When initially bare Ir(111), after adsorbing 15.7 H per nm² (0.76 nm² cell) is calculated with r2SCAN+rVV10 (remark: from a provisional projection), the average back-bond ICOHP to Ir before surface modification (bonds that stay intact, surface Ir that receives 1 added H) is -1.53 eV and the avg. ICOHP (Ir–Ir back bonds, intact), after modification, surface Ir bound to 1 added H is -1.44 eV.